Simulation summary

Q: What does r2SCAN+rVV10 give for the reaction Ge-H* + Si3H8 → Ge-SiH3* + SiH3(SiH3) on Si0.5Ge0.5(100)-(2×1), with one H on each dimer atom (1.22 nm² cell) (remark: one random arrangement of the alloy)?
A: The Ge-Si distance at the transition state (a bond that the reaction forms) is 2.59 Å, the Si-H distance at the transition state (a bond that the reaction forms) is 1.78 Å, the Ge-H distance at the transition state (a bond that the reaction breaks) is 1.95 Å and the lower bound on the transition state's imaginary frequency is 697 cm-1.